First-principles data

According to rev-vdW-DF2//r2SCAN+rVV10, the reaction Ru(tmm)(CO)3 → Ru(tmm)(CO)3* (between the inhibitors; Ru(tmm)(CO)3 = tricarbonyl(trimethylenemethane)ruthenium) at a full inhibitor layer of (dimethylamino)trimethylsilane (bound by SiMe3(NMe2) → SiC5H14N* + ½ H2; 2.0 per nm²) on clean molybdenum (110) surface (1.54 nm² periodic slab model) (remark: not checked against measurements; the inhibitors move aside, over an unknown barrier) has a reaction energy to the adsorbed products, relative to the separated reactants of -4.23 eV.

At the r2SCAN+rVV10 level, the reaction N-H* + MoCl5 → N-MoCl4* + HCl at a full inhibitor layer of pivalic acid (bound by tBuCOOH + NH2* → C5H9O2* + NH3; 3.4 per nm²), less one molecule per cell, on amorphous Si3N4 with 4.3 NH2 and 4.3 NH per nm² (1.16 nm² cell) (remark: not checked against measurements; its edge-sharing tetrahedra may be unusually reactive; one patch of a glass that a learned potential made; the slab has a lower form) shows an energy of the separated products relative to the separated reactants of 0.02 eV.

According to optB88-vdW//r2SCAN+rVV10, the reaction O-H* + Ru(tmm)(CO)3 → O-Ru(CO)3(tmm·H)* (Ru(tmm)(CO)3 = tricarbonyl(trimethylenemethane)ruthenium) at a full inhibitor layer of acetic acid (bound by AcOH + OH* → C2H3O2* + H2O; 3.4 per nm²) on amorphous SiO2 with 4.1 OH/nm² (1.45 nm² periodic slab model) (remark: not checked against measurements; one patch of a glass that a learned potential made; the slab has a lower form) has a reaction energy to the adsorbed products, relative to the separated reactants of 0.56 eV.

At the rev-vdW-DF2//r2SCAN+rVV10 level, the reaction O-H* + Mo(PhEt)2 → O-Mo(PhEt)(PhEt·H)* (Mo(PhEt)2 = bis(ethylbenzene)molybdenum) on hydroxylated monoclinic ZrO2(-111) with 4.5 bridging OH nm⁻² (1.33 nm² periodic slab model) (remark: not checked against measurements) shows a reaction energy to the adsorbed products, relative to the separated reactants of -0.31 eV.

According to HSE06-D3(BJ)//r2SCAN+rVV10 with a CCSD(T) cluster correction, the etch step (*Si)2SiCl2 + Cl(g) → (*Si)SiCl3 + *Si• (Cl• breaking the Si-Si back bond; once the site has reacted with 1 HCl) on Si(100)-(2×1), with one H on each dimer atom (1.18 nm² cell) (remark: not checked against measurements; the path was followed in a higher electronic state; without the halogen atom's spin-orbit coupling) has an E(product) − E(separated reactants) of -1.74 eV.

According to rev-vdW-DF2, the reaction Al(MeCp)I* → Al(MeCp)* + I* on Al/Sc-terminated Al3Sc(111) (remark: this method puts whole depositions too far uphill; an adsorbate has partly split) has a Δ_rE for separately adsorbed species of -0.20 eV.

According to r2SCAN+rVV10, the reaction SiH2CH3* → SiH2* + CH3* (decomposition of an adsorbed fragment; the group's CH3 moves to a surface Ge atom that is two bonds from its site, and its Si atom bonds to a surface Ge atom that is two bonds from its site) at the two atoms of one dimer (Ge-SiH2CH3 and Ge-H) on Ge(001)-(2×1), bare except at the reaction site (2.56 nm² simulation cell) (remark: not checked against measurements; a state with two lone dangling bonds may have a lower, spin-polarized form) has a reaction energy (ΔE_rxn) of 0.23 eV.

According to PBE0-D3(BJ) on r2SCAN+rVV10 geometries, the reaction Si-H + H2O → Si-OH + H2 of one molecule with one Si-H bond in amorphous Si52N56H16 (a model of Si-rich SiN:H at 13 at.% H concentration) (at one 1.49 Å bond picked for a low transition state and for a low product, with the attacked Si bonded to 2 H and 2 N, and the leaving H to 1 Si) (remark: the same calculation in r2SCAN+rVV10 missed its lab check on reaction energies; the glass is a bond-switching model) has a ΔE_rxn (vs. free molecule + empty glass, by-product removed to the gas phase, negative = favourable) of -1.21 eV.

According to optB88-vdW//r2SCAN+rVV10, the reaction MoO2Cl2 → MoO2Cl* + Cl* at a full inhibitor layer of trimethoxy(propyl)silane (bound by Si(nPr)(OMe)3 → SiC5H13O2* + CH2O* + ½ H2; 2.0 per nm²), less one molecule per cell, on clean tungsten (110) surface (1.48 nm² periodic slab model) (remark: not checked against measurements; the reference layer relaxed to a lower form) has a reaction energy to the adsorbed products, relative to the separated reactants of -4.82 eV.

According to r2SCAN+rVV10//rev-vdW-DF2, the reaction Mo(NH)F5* → MoF5* + NH* on Mo/N-terminated β-Mo2N(001) (remark: this method puts whole depositions too far uphill; may include the slab's own magnetism) has a Δ_rE for separately adsorbed species of -2.11 eV.

According to r2SCAN+rVV10, the reaction Al-O + NH3 → Al-NH2 + H-O of one molecule with one Al-O bond in a-Al2O3 (lowest of all such bonds tested) (remark: this method missed its lab check on reaction energies; a learned potential made the glass; the search is unsure in glasses with a metal; the attacked bond doesn't fully break) has a product-state energy with the free molecule plus empty glass as the zero of energy (negative = more stable) of -0.24 eV.

According to rev-vdW-DF2, breakdown of Co(CH2CCH2)(CO)3 already adsorbed on cobalt (0001) into Co(CH2CCH2)(CO)2* and CO* (remark: this method puts whole depositions too far uphill) has a Δ_rE for separately adsorbed species of -0.13 eV.